DFT results

- CsHoCoSe3 in Cmcm: r2SCAN+rVV10 specific heat c_v at 298 K 0.243 J/(g K)
- Y2Se2S in Cmcm: DFT (r2SCAN) specific heat c_v at 298 K 0.321 J/(g K)
- CuC2O2N2H10Cl2 in P-1: r2SCAN+rVV10 specific heat c_v at 298 K 0.917 J/(g K)
- Ca(VO)2(PO4)2 in Fdd2: r2SCAN+U specific heat c_v at 298 K 0.681 J/(g K)
- KSnPS4 in P21/c: DFT (r2SCAN) specific heat c_v at 298 K 0.489 J/(g K)
- LiTiO(AsO4) in Pnma: DFT (r2SCAN) specific heat c_v at 298 K 0.685 J/(g K)
- Na3Eu(CO3)3 in Ama2: DFT (r2SCAN) specific heat c_v at 298 K 0.663 J/(g K)
- MgCdS2 in Cm: DFT (r2SCAN) specific heat c_v at 298 K 0.448 J/(g K)
- Ba2SrTe3 in P-3m1: r2SCAN+rVV10 specific heat c_v at 298 K 0.198 J/(g K)
- BaCa2V2O8 in R-3: DFT (r2SCAN) specific heat c_v at 298 K 0.551 J/(g K)
- sodium tetrachlorocobaltate in Pnma: r2SCAN+U specific heat c_v at 298 K 0.668 J/(g K)
- Hg3BeS4 in I-42m: DFT (r2SCAN) specific heat c_v at 298 K 0.242 J/(g K)
- LiRhS2 in P-3m1: DFT (r2SCAN) specific heat c_v at 298 K 0.505 J/(g K)
- GaTeCl in Pnnm: r2SCAN+rVV10 specific heat c_v at 298 K 0.304 J/(g K)
- SrYAgTe3 in P21/m: r2SCAN+rVV10 specific heat c_v at 298 K 0.219 J/(g K)
- SrBON in P21/c: DFT (r2SCAN) specific heat c_v at 298 K 0.492 J/(g K)
- SrCaTi2Ge2O10 in P21: DFT (r2SCAN) specific heat c_v at 298 K 0.565 J/(g K)
- antifluorite lithium telluride: DFT (r2SCAN) specific heat c_v at 298 K 0.476 J/(g K)
- BiAlO3 in R-3: r2SCAN+rVV10 specific heat c_v at 298 K 0.318 J/(g K)
- chalcopyrite InAlAs2: r2SCAN+rVV10 specific heat c_v at 298 K 0.313 J/(g K)
- RuSbAs in Pmn21: DFT (r2SCAN) specific heat c_v at 298 K 0.234 J/(g K)
- La4Ga6O15 in Ima2: DFT (r2SCAN) specific heat c_v at 298 K 0.401 J/(g K)
- CaZnOS in Cmc21: DFT (r2SCAN) specific heat c_v at 298 K 0.562 J/(g K)
- kukharenkoite-(La) (Ba2La(CO3)3F): DFT (r2SCAN) specific heat c_v at 298 K 0.437 J/(g K)
- bis(hydrazine)manganese(II) chloride in C2/m: r2SCAN+rVV10 specific heat c_v at 298 K 0.914 J/(g K)
- KSbS2 in C2/c: r2SCAN+rVV10 specific heat c_v at 298 K 0.416 J/(g K)
- Mg2Si5N8 in Cc: DFT (r2SCAN) specific heat c_v at 298 K 0.716 J/(g K)
- Cs2CoSiO4 in Cmc21: r2SCAN+U specific heat c_v at 298 K 0.372 J/(g K)
- La3CoGaS7 in P63: DFT (r2SCAN) specific heat c_v at 298 K 0.359 J/(g K)
- SrAu2F8 in I422: DFT (r2SCAN) specific heat c_v at 298 K 0.366 J/(g K)
- Pb3O(OH)2I2 in C2/m: DFT (r2SCAN) specific heat c_v at 298 K 0.222 J/(g K)
- TlLuSe2 in R-3m: r2SCAN+rVV10 specific heat c_v at 298 K 0.181 J/(g K)